First-principles data

At the a fit to the RPA's screening (on r²SCAN's bands) level, Cu$_{2}$ZnSiTe$_{3}$S (P1) shows a reciprocal screening length of 1.21 Å⁻¹.

According to DFT-r2SCAN, the (112) surface of Pt2MnAl (I4/mmm) has a surface energy of 1.5 J/m².